DFT results

In-Ga-O in the amorphous phase (In:Ga at. ratio 3:1), O atom (bonded to 2 In and 1 Ga; 2.34 Å from the defect) at interstitial H (charge -1; as H on metal; nearest metals Ga at 1.6 Å, Ga at 2.9 Å, In at 2.9 Å, In at 3.0 Å and Ga at 3.2 Å) by HSE06 on r2SCAN geometries (remark: such values missed their lab check; a learned potential made the glass; usually not the lowest form at this charge) -> quadrupole coupling C_Q of ¹⁷O 6.50 MHz
Ga-Zn-O in the amorphous phase (Ga:Zn at. ratio 5:1), O atom (bonded to 2 Ga and 1 Zn; 3.92 Å from the defect) at interstitial H (charge -1; as H on metal; nearest metals Ga at 1.7 Å, Ga at 1.9 Å, Ga at 2.7 Å, Ga at 3.3 Å and Ga at 3.4 Å) by LAK on r2SCAN geometries (remark: such values missed their lab check; a learned potential made the glass; usually not the lowest form at this charge) -> quadrupole coupling C_Q of ¹⁷O 5.40 MHz
amorphous indium gallium zinc oxide with an atomic ratio of In:Ga:Zn = 1:2:1, O atom (bonded to 1 In and 2 Ga at 1.85 to 2.08 Å), defect-free, quenched sample 5 by HSE06 on r2SCAN geometries (remark: such values missed their lab check; a learned potential made the glass) -> quadrupole coupling C_Q of ¹⁷O 6.62 MHz
Ga-Zn-O in the amorphous phase (Ga:Zn at. ratio 2:1), O atom (bonded to 3 Ga and 1 Zn; 2.94 Å from the defect) at interstitial H (charge -1; as H on metal; nearest metals Ga at 1.5 Å, Zn at 2.4 Å, Ga at 2.5 Å, Ga at 2.9 Å and Ga at 3.3 Å) by LAK on r2SCAN geometries (remark: such values missed their lab check; a learned potential made the glass; usually not the lowest form at this charge; the sign means little, as η is near 1) -> quadrupole coupling C_Q of ¹⁷O -1.47 MHz
In-Zn-O in the amorphous phase (In:Zn at. ratio 2:1), O atom (bonded to 4 In; 3.50 Å from the defect) at interstitial H (charge -1; as a hydroxyl; nearest metals In at 2.4 Å, In at 2.5 Å, Zn at 2.6 Å, In at 2.7 Å and In at 2.8 Å) by r2SCAN (remark: such values missed their lab check; a learned potential made the glass; it may ionize in a larger cell; metals trap two of the electrons, and in HSE06 such forms are almost never as stable as charge +1; includes a lasting rearrangement of the glass) -> quadrupole coupling C_Q of ¹⁷O 3.13 MHz, field-gradient asymmetry η 0.85
amorphous indium gallium zinc oxide with an atomic ratio of In:Ga:Zn = 3:2:1, O atom (bonded to 2 In and 2 Ga at 1.84 to 2.23 Å), defect-free, quenched sample 6 by r2SCAN (remark: such values missed their lab check; a learned potential made the glass) -> quadrupole coupling C_Q of ¹⁷O 2.21 MHz, field-gradient asymmetry η 0.73
amorphous In2O3, O atom (of a hydroxyl; neighbours In at 2.28 Å (which has 7 O), In at 2.35 Å (6 O), In at 2.58 Å (4 O); H at 0.967 Å; 0.97 Å from the defect) at interstitial H (charge -1; as a hydroxyl; nearest metals In at 2.6 Å, In at 2.7 Å, In at 2.7 Å, In at 2.9 Å and In at 2.9 Å) by r2SCAN (remark: such values missed their lab check; a learned potential made the glass; metals trap two of the electrons, and in HSE06 such forms are almost never as stable as charge +1; includes a lasting rearrangement of the glass) -> quadrupole coupling C_Q of ¹⁷O -6.71 MHz, field-gradient asymmetry η 0.45
amorphous In-Ga-Zn oxide (In:Ga:Zn = 2:3:1), O atom (bonded to 1 In and 2 Ga; 3.36 Å from the defect) at an O vacancy (charge 0; the missing O was bonded to 1 In and 2 Ga; nearest metals In at 1.3 Å, Ga at 1.8 Å, Ga at 2.4 Å, In at 3.3 Å and Zn at 3.5 Å) by r2SCAN (remark: such values missed their lab check; a learned potential made the glass) -> quadrupole coupling C_Q of ¹⁷O 3.96 MHz, field-gradient asymmetry η 0.43
Ga-Zn-O in the amorphous phase (Ga:Zn at. ratio 1:1), O atom (bonded to 2 Ga and 1 Zn; 2.82 Å from the defect) at an O vacancy holding one H (charge -1; as H on metal; the missing O was bonded to 2 Ga and 1 Zn; nearest metals Ga at 1.2 Å, Ga at 1.7 Å, Zn at 2.7 Å, Ga at 3.5 Å and Zn at 3.6 Å) by HSE06 on r2SCAN geometries (remark: such values missed their lab check; a learned potential made the glass; metals trap two of the electrons) -> quadrupole coupling C_Q of ¹⁷O 5.43 MHz
non-crystalline Ga$_2$O$_3$, O atom (bonded to 3 Ga; 3.78 Å from the defect) at an O vacancy holding one H (charge -1; as H on metal; the missing O was bonded to 3 Ga; nearest metals Ga at 1.5 Å, Ga at 1.7 Å, Ga at 2.0 Å, Ga at 3.1 Å and Ga at 3.3 Å) by r2SCAN (remark: such values missed their lab check; a learned potential made the glass; metals trap two of the electrons) -> quadrupole coupling C_Q of ¹⁷O 6.77 MHz, field-gradient asymmetry η 0.29
amorphous In-Ga-Zn oxide (In:Ga:Zn = 1:1:4), O atom (bonded to 1 In and 3 Zn; 2.96 Å from the defect) at interstitial H (charge -1; as H on metal; nearest metals Zn at 1.7 Å, In at 2.0 Å, Zn at 2.8 Å, In at 3.3 Å and Zn at 3.4 Å) by r2SCAN (remark: such values missed their lab check; a learned potential made the glass; usually not the lowest form at this charge) -> quadrupole coupling C_Q of ¹⁷O -3.19 MHz, field-gradient asymmetry η 0.62
Ga-Zn-O in the amorphous phase (Ga:Zn at. ratio 1:2), O atom (bonded to 4 Zn; 3.01 Å from the defect) at an O vacancy (charge +2; the missing O was bonded to 1 Ga and 3 Zn; nearest metals Zn at 2.1 Å, Ga at 2.3 Å, Zn at 2.5 Å, Zn at 2.7 Å and Zn at 2.9 Å) by r2SCAN (remark: such values missed their lab check; a learned potential made the glass; includes a lasting rearrangement of the glass) -> quadrupole coupling C_Q of ¹⁷O -1.81 MHz, field-gradient asymmetry η 0.29